Simulation summary

Task: estimate the PBEsol+DMFT result for Ir3AgNi (Cm, monoclinic).
Answer: largest lasting moment of a d shell in the paramagnet 0.194 μB, largest instantaneous moment of a d shell 1.053 μB and mass enhancement of the quasiparticles 1.208

Task: estimate the PBEsol+DMFT result for Mg2CuCo3 (P3m1, trigonal) (under 4.5 GPa pressure).
Answer: largest lasting moment of a d shell in the paramagnet 0.772 μB, largest instantaneous moment of a d shell 1.550 μB and mass enhancement of the quasiparticles 2.358

Q: What does PBEsol+DMFT give for FeIrSe3 (Cmc21)?
A: The largest lasting moment of a d shell in the paramagnet is 0.170 μB, the largest instantaneous moment of a d shell is 1.574 μB and the mass enhancement of the quasiparticles is 1.164.

Task: estimate the PBEsol+DMFT result for hexagonal perovskite NiBaO3.
Answer: largest lasting moment of a d shell in the paramagnet 0.027 μB and largest instantaneous moment of a d shell 1.178 μB

Q: What does PBEsol+DMFT give for VTa2HfC3 (R3m, rhombohedral) ((0001)-plane biaxial strain: +1%)?
A: The largest lasting moment of a d shell in the paramagnet is 0.283 μB, the largest instantaneous moment of a d shell is 1.793 μB and the mass enhancement of the quasiparticles is 1.104.

Task: estimate the PBEsol+DMFT result for CaPdAgSi2 (I-4m2).
Answer: largest lasting moment of a d shell in the paramagnet 0.000 μB, largest instantaneous moment of a d shell 0.683 μB and mass enhancement of the quasiparticles 1.005

Q: What does PBEsol+DMFT give for MoAl2SbO8 (Cmmm) (on the lattice of MoIn2SbO8)?
A: The largest lasting moment of a d shell in the paramagnet is 0.645 μB and the largest instantaneous moment of a d shell is 1.630 μB.

Task: estimate the PBEsol+DMFT result for MoPtSi (Cmmm).
Answer: largest lasting moment of a d shell in the paramagnet 0.143 μB, largest instantaneous moment of a d shell 1.752 μB and mass enhancement of the quasiparticles 1.084

Q: What does PBEsol+DMFT give for Ni3Co3FeMn (Amm2, orthorhombic)?
A: The largest lasting moment of a d shell in the paramagnet is 2.882 μB and the largest instantaneous moment of a d shell is 3.229 μB.

Task: estimate the PBEsol+DMFT result for RuMnCsO6 (P-31m, trigonal).
Answer: largest lasting moment of a d shell in the paramagnet 1.616 μB and largest instantaneous moment of a d shell 2.310 μB

Task: estimate the PBEsol+DMFT result for PtFeF6 (R-3, rhombohedral).
Answer: largest lasting moment of a d shell in the paramagnet 3.832 μB and largest instantaneous moment of a d shell 3.859 μB

Task: estimate the PBEsol+DMFT result for PtCo3Fe (P2_1/m, monoclinic) ((001)-plane biaxial strain: -1.5%).
Answer: largest lasting moment of a d shell in the paramagnet 2.039 μB and largest instantaneous moment of a d shell 2.505 μB

Task: estimate the PBEsol+DMFT result for FeZr6Sb2 (P-62m, hexagonal).
Answer: largest lasting moment of a d shell in the paramagnet 0.414 μB, largest instantaneous moment of a d shell 1.823 μB and mass enhancement of the quasiparticles 1.122

Task: estimate the PBEsol+DMFT result for W3RuS4 (P-1).
Answer: largest lasting moment of a d shell in the paramagnet 0.234 μB, largest instantaneous moment of a d shell 1.468 μB and mass enhancement of the quasiparticles 1.143

Q: What does PBEsol+DMFT give for Mn2Ag2ZnO6 (R-3, rhombohedral)?
A: The largest lasting moment of a d shell in the paramagnet is 2.976 μB and the largest instantaneous moment of a d shell is 3.171 μB.

Task: estimate the PBEsol+DMFT result for Pt2MnZr (P4/mmm, tetragonal) (lattice fixed to that of ZrMnRh2).
Answer: largest lasting moment of a d shell in the paramagnet 3.176 μB and largest instantaneous moment of a d shell 3.399 μB

Q: What does PBEsol+DMFT give for Pt3Ni (P4/mmm)?
A: The largest lasting moment of a d shell in the paramagnet is 0.336 μB, the largest instantaneous moment of a d shell is 1.063 μB and the mass enhancement of the quasiparticles is 1.305.

Task: estimate the PBEsol+DMFT result for double perovskite Ba2NiMoO6 (Fm-3m).
Answer: largest lasting moment of a d shell in the paramagnet 1.865 μB and largest instantaneous moment of a d shell 1.910 μB

Q: What does PBEsol+DMFT give for Mo2WAl3O12 (C2/m)?
A: The largest lasting moment of a d shell in the paramagnet is 0.307 μB, the largest instantaneous moment of a d shell is 1.580 μB and the mass enhancement of the quasiparticles is 1.480.

Q: What does PBEsol+DMFT give for Mn3Pt2Fe3 (R-3m) (at 1.5 GPa) (remark: not the ground state)?
A: The largest lasting moment of a d shell in the paramagnet is 3.293 μB and the largest instantaneous moment of a d shell is 3.510 μB.

Q: What does PBEsol+DMFT give for NiNb2Se6 (C2/m)?
A: The largest lasting moment of a d shell in the paramagnet is 0.029 μB, the largest instantaneous moment of a d shell is 1.677 μB and the mass enhancement of the quasiparticles is 1.107.

Task: estimate the PBEsol+DMFT result for RuPd3Ge2Si2 (P4mm).
Answer: largest lasting moment of a d shell in the paramagnet 0.356 μB, largest instantaneous moment of a d shell 1.457 μB and mass enhancement of the quasiparticles 1.543

Q: What does PBEsol+DMFT give for Mn7Co (I4/mmm)?
A: The largest lasting moment of a d shell in the paramagnet is 0.806 μB, the largest instantaneous moment of a d shell is 2.185 μB and the mass enhancement of the quasiparticles is 1.855.

Task: estimate the PBEsol+DMFT result for FeS2I (C2/m, monoclinic) ((001)-plane biaxial strain: +3%).
Answer: largest lasting moment of a d shell in the paramagnet 0.679 μB, largest instantaneous moment of a d shell 1.708 μB and mass enhancement of the quasiparticles 1.679

Q: What does PBEsol+DMFT give for BaNiPdP4 (I-4m2)?
A: The largest lasting moment of a d shell in the paramagnet is 0.066 μB, the largest instantaneous moment of a d shell is 0.979 μB and the mass enhancement of the quasiparticles is 1.115.

Q: What does PBEsol+DMFT give for Ga2NiCo2PtFe2 (P-4m2, tetragonal)?
A: The largest lasting moment of a d shell in the paramagnet is 2.443 μB and the largest instantaneous moment of a d shell is 2.682 μB.

Task: estimate the PBEsol+DMFT result for Pt5Pd2Fe (I4/mmm, tetragonal) (under 1.5 GPa pressure).
Answer: largest lasting moment of a d shell in the paramagnet 2.925 μB and largest instantaneous moment of a d shell 3.067 μB

Task: estimate the PBEsol+DMFT result for PbInCo2Ir2Hf2 (P-4m2, tetragonal).
Answer: largest lasting moment of a d shell in the paramagnet 1.184 μB and largest instantaneous moment of a d shell 1.660 μB

Task: estimate the PBEsol+DMFT result for CuLu3O6 (P-1, triclinic).
Answer: largest lasting moment of a d shell in the paramagnet 0.000 μB and largest instantaneous moment of a d shell 0.813 μB

Q: What does PBEsol+DMFT give for VZnCd2Pb3 (C2/m) (remark: not the ground state)?
A: The largest lasting moment of a d shell in the paramagnet is 3.583 μB and the largest instantaneous moment of a d shell is 3.755 μB.

Task: estimate the PBEsol+DMFT result for Al3AgCo2 (P3m1, trigonal).
Answer: largest lasting moment of a d shell in the paramagnet 1.348 μB, largest instantaneous moment of a d shell 1.782 μB and mass enhancement of the quasiparticles 3.182

Task: estimate the PBEsol+DMFT result for Ni2Pd3Fe3 (Pmmm, orthorhombic).
Answer: largest lasting moment of a d shell in the paramagnet 2.783 μB and largest instantaneous moment of a d shell 2.923 μB